First-principles data

Sn3Y2La3 (No. 193), neutral yttrium vacancy, 32-atom simulation cell, with respect to the elemental phases by HSE06 (remark: doubtful: it includes the strain energy of another functional's geometry) => formation energy E_f 2.03 eV
NbSmNaKO5 (No. 129), neutral sodium vacancy, 36-atom simulation cell, with respect to the elemental phases by GGA-PBEsol => formation energy E_f 3.09 eV
ordered GaP0.5As0.5 (No. 26), neutral gallium vacancy (site 3 of 4), 32-atom simulation cell, with respect to the elemental phases by LDA (remark: doubtful: it includes the strain energy of another functional's geometry) => formation energy E_f 3.50 eV
Mo3Ta13 (No. 38), neutral tantalum vacancy (site 5 of 7), Ta-rich limit, 32-atom supercell by GGA-PBEsol => formation energy E_f 3.60 eV
Nb2RhS6, neutral S vacancy (site 1 of 3) in a sheet, 45-atom cell, from the pure elements by r²SCAN => formation energy E_f 1.87 eV
SnBiSe (P3m1), neutral B interstitial, 24-atom cell, from the pure elements by optB88-vdW (remark: doubtful: it includes the strain energy of another functional's geometry) => formation energy E_f 2.81 eV
BiZr2Sc2As (No. 107), neutral scandium vacancy (9-fold site), 30-atom simulation cell, with respect to the elemental phases by HSE06 (remark: doubtful: it includes the strain energy of another functional's geometry) => formation energy E_f 2.26 eV
ordered Ge0.75Si0.25 (No. 122), neutral native silicon interstitial, Ge-rich limit, 64-atom supercell by optB88-vdW (remark: doubtful: it includes the strain energy of another functional's geometry) => formation energy E_f 4.05 eV